Calculated properties

We ran r²SCAN + transition-state theory with a kT/h prefactor on an N dangling bond (backed by two Si) near the interface of nitrided SiO2 on Si(001) (1.9 Å into the amorphous SiO2 from interface 2, total charge 0, reaction: N-H → bare N + H in a nearby bond) (remark: one path at one site in one model; not checked against measurements) and found that its log10 of the ZPE-corrected forward rate constant in s⁻¹ at 125 °C is -29.5, its log10 of the ZPE-corrected forward rate constant in s⁻¹ at 400 °C is -12.0, its log10 of the reverse-reaction rate per second with zero-point vibrational energy correction, 125 °C is 5.2 and its log10 of the reverse-reaction rate per second with zero-point vibrational energy correction, 400 °C is 8.6.